Computed values

r²SCAN+rVV10 run on Ta2WSe6 in C2/m (remark: metallic, and in good metals electrons carry most of the heat) finished: B/G = 1.73, longitudinal speed of sound = 2.99 km s⁻¹, shear sound velocity = 1.71 km s⁻¹, average sound velocity = 1.90 km s⁻¹, Θ_D = 202 K, lower limit of lattice thermal conductivity = 0.45 W/m-K